Calculated properties

## CaMgSc4In6 (space group C2/m)
optB88-vdW results
remark: doubtful: it includes the strain energy of another functional's geometry
mixing energy relative to MgSc2In3 and CaSc2In3 in the Cmmm structure: 13.65 meV per atom